Simulation summary

NbPdSi in Pnma, #62, +2% uniaxial strain along [100] by hybrid DFT (HSE06) → theoretical bandgap 0.00 eV
Mg6Si2NF in Fm-3m, #225, +1.6% biaxial strain in the (111) plane by B3LYP → cell volume per atom 16.0 Å3/atom
Cu8FeCo in Cmmm, #65 by DFT (PBEsol) → formation enthalpy 0.06 eV per atom
Ta2Pd2AlIn in P-4m2, #115 by DFT-LDA (remark: doubtful: the gap is so narrow that the bands may be inverted) → reciprocal of the direction-averaged inverse hole effective mass 0.141 m₀